DFT results

- short-circuited Ru(0001)/HfO<sub>2</sub>(111)/Ru(0001) capacitor with a polar Pca2_1 film, 6 cation planes thick, hcp Ru strained to fit the film, abrupt single-domain model, polarization counted from cubic fluorite, with 1/2 N added for each outermost cation at its top interface, polarized toward the top interface: LDA on r²SCAN+rVV10 geometries (remark: not checked against measurements) out-of-plane electric field in the film (negative if it opposes the polarization) 2.1 MV/cm
- Al<sub>2</sub>O<sub>3</sub>(0001) (α phase, bare surface), band of the symmetric C-H stretch of CH3 bonded to Si (2 modes per cell) at the reacting site after the step SiMe3Cl → SiMe3* + Cl*, computational cell 1.4 nm² in area: rev-vdW-DF2 (remark: other bonds also changed, which the equation doesn't show; the product may have lower forms) mean length of the stretching bonds 1.103 Å
- sublimation Fe2(StBu)2(NO)4(s) → Fe2(StBu)2(NO)4(g), crystal of discrete molecules packed in C2/m, 1 f.u. in the primitive cell: r²SCAN-D4//rev-vdW-DF2 (remark: the same calculation in rev-vdW-DF2 missed its lab check on differences between like compounds) static sublimation energy (no vibrations) 114.5 kJ/mol, sublimation enthalpy at 298 K 108.9 kJ/mol, D4 dispersion part of the static sublimation energy 75.8 kJ/mol
- wurtzite aluminum nitride (P6<sub>3</sub>mc, no. 186), point defect Pt<sub>Al</sub>, M<sub>tot</sub> = 2 μ_B at q = +1, M<sub>tot</sub> = 3 μ_B at q = 0: HISS (remark: such values missed their lab check) relaxation energy (charge +1, from the geometry of charge 0) 0.80 eV, Huang Rhys factor (charge +1, from the geometry of charge 0) 28, effective phonon energy (charge +1, along the +1/0 configuration coordinate) 23 meV, relaxation energy (charge 0, from the geometry of charge +1) 0.96 eV, Huang Rhys factor (charge 0, from the geometry of charge +1) 31, effective phonon energy (charge 0, along the +1/0 configuration coordinate) 26 meV
- clean Mo(110) surface after addition of 3.6 N/nm², recoil ejection of Mo from the surface, 0 K, 0.84 nm² cell, Mo kicked outward along the normal, 10 Mo-Mo and 1 Mo-N bonds to the surface, 1.08 Å below the topmost atom: r²SCAN molecular dynamics (remark: this method missed its lab check on differences between elements' cohesive energies; it probably has to squeeze past another atom) threshold recoil energy 11.2 eV, ratio of the threshold recoil energy to the frozen-atom removal energy 1.28
- the first intermediate in the aqueous cleavage of the Ga-O bond of Ga(OH)2(H2O)-OGa(OH)2(H2O) (a cluster model of Ga2O3) by two HF, 3 further explicit waters, etchant at 1 mol/L, its parts already together, a path on which the metal first binds the new group; at this point: with the bond whole and a new group other than water on the metal: B3LYP-D4/C-PCM angle between the new bond and the bond to the leaving group 179 degrees
- one S atom on suspended monolayer hexagonal BN with a tetravacancy of one N and its three bonded neighbours: r²SCAN+rVV10 (remark: barely checked against measurements; bonds of the sheet break open) energy relative to an adatom on the pristine sheet (at its deepest site) -6.01 eV
- In<sub>2</sub>O<sub>3</sub> (cubic, Ia-3) with a substitutional Hf content of 4.8×10²⁰/cm³ (1.56% of In lattice sites), periodically repeated neutral dopants, site with 6 O neighbors and point symmetry 2, r2SCAN lattice constants of the pristine host, no SOC: r²SCAN (remark: not checked against measurements; another form is close in energy, and other methods may prefer it) number of free electrons per dopant 1
- the aqueous cleavage of the Si-H bond of Si(CH3)3-H (a cluster model of hydrogen-rich SiC or SiCO) by OH⁻, 3 further explicit waters, etchant at 1 mol/L, associative path: r²SCAN-D4/SMD//B3LYP-D4 (remark: this method missed its lab check) Gibbs energy barrier at 25 °C (largest rise from the reactants or any minimum reached first) 81.8 kJ/mol, log10 of the Eyring rate per bond in s⁻¹ (25 °C, 1 mol/L of etchant) -1.5
- amorphous-phase Ga<sub>2</sub>O<sub>3</sub>, Ga atom (neighbours O at 1.85, 1.89, 1.90, 1.91 and 2.12 Å; nearest metal Ga at 2.85 Å; 4.37 Å from the defect) at an O vacancy holding one H (charge 0; as H on metal; the missing O was bonded to 3 Ga; nearest metals Ga at 1.5 Å, Ga at 1.7 Å, Ga at 2.7 Å, Ga at 2.8 Å and Ga at 3.4 Å): LAK on r²SCAN geometries (remark: not checked against measurements; a learned potential made the glass; the isotropic part lacks core polarization; this form is never the stable one in HSE06) isotropic ⁶⁹Ga hyperfine coupling 62.1 MHz, principal ⁶⁹Ga hyperfine value (smallest in size) 59.2 MHz, principal ⁶⁹Ga hyperfine value (middle in size) 59.4 MHz, principal ⁶⁹Ga hyperfine value (largest in size) 67.6 MHz
- Ni-doped Σ5 (001) twist grain boundary of fcc Cu, number of solute atoms per unit GB area = 1.56 nm⁻²: PBEsol (remark: the same calculation in r2SCAN missed its lab check; the solute's site lies off the boundary plane) segregation energy from its most stable site in bulk Cu (negative if bound) (most stable site) 0.02 eV
- OH-terminated α-cristobalite SiO<sub>2</sub>(101) with 4.9 OH nm⁻² as single silanols, reaction B-O-H* + InMe3 → B-O-InMe2* + CH4 (next cycle's ligand exchange; following O-H* + BCl3 → O-BCl2* + HCl and then O-BCl2* + H2O → O-BCl(OH)* + HCl and then O-BCl(OH)* + H2O → O-B(OH)2* + HCl; the grafted B is bonded to one O of the surface), simulation box cross-sectional area: 1.63 nm2: rev-vdW-DF2//r²SCAN+rVV10 (remark: r2SCAN+rVV10 missed its lab check on barriers) activation barrier (from the adsorbed state) 0.60 eV, transition-state energy (relative to the separated reactants) -0.10 eV, overall barrier (largest rise from any state to a later one, desorption included) 0.60 eV
- amorphous indium gallium zinc oxide with an atomic ratio of In:Ga:Zn = 1:2:1, Ga atom (bonded to 4 O; 3.55 Å from the defect) at interstitial H (charge -1; as H on metal; nearest metals Zn at 1.6 Å, Ga at 1.8 Å, Ga at 2.6 Å, Ga at 3.2 Å and In at 3.2 Å): r²SCAN (remark: not checked against measurements; a learned potential made the glass; usually not the lowest form at this charge; includes a lasting rearrangement of the glass; without the cell's charged background, about 0.2 eV higher per unit of positive charge; with the core hole its sign may differ) initial-state Ga 1s binding-energy shift (relative to its element's mean in the defect-free film) -0.07 eV, initial-state Ga 1s binding-energy shift (relative to the same atom without the defect) -0.32 eV
- amorphous indium gallium zinc oxide with an atomic ratio of In:Ga:Zn = 1:4:1, O atom (bonded to 1 In and 2 Ga; 3.43 Å from the defect) at an O vacancy holding one H (charge +1; as H on metal; the missing O was bonded to 3 Ga; nearest metals Ga at 1.8 Å, Ga at 2.0 Å, Ga at 2.5 Å, Ga at 3.4 Å and In at 3.6 Å): HSE06 on r²SCAN geometries (remark: such values missed their lab check; a learned potential made the glass) quadrupole coupling C_Q of ¹⁷O 4.03 MHz
- gaseous SeCl(NHtBu), name: (tert-butylamido)chloroselenium: ωB97M-V without VV10//ωB97X-D3(BJ) (remark: not checked against measurements) mean static electronic polarizability 15.4 Å³
- amorphous indium gallium zinc oxide with an atomic ratio of In:Ga:Zn = 4:1:1, In atom (neighbours O at 2.07, 2.09, 2.11, 2.14 and 2.15 Å; nearest metal In at 2.96 Å; 2.2 Å from the defect) at an O vacancy (charge +2; the missing O was bonded to 4 In; nearest metals In at 2.2 Å, In at 2.5 Å, In at 2.5 Å, In at 2.6 Å and In at 3.1 Å): HSE06 ΔSCF on r²SCAN geometries (remark: not checked against measurements; a learned potential made the glass; without the cell's charged background, about 0.2 eV higher per unit of positive charge) core-level In 3d binding-energy shift (relative to its element's mean in the defect-free film) 0.56 eV